Calculations on O-containing Si_3≡Si dangling-bond site near the nitrided SiO₂/Si(001) interface (at a depth of 1.4 Å in the Si from interface 1) with r²SCAN (remark: one site in one model; the site was built around H, so may be tight; a lower structure may be missing; the passivant also bonds to other atoms; the defect moves or rebonds away from this site; not checked against measurements) yield a detachment energy of oxygen as a free atom, with the charge state staying at 0 of 4.92 eV.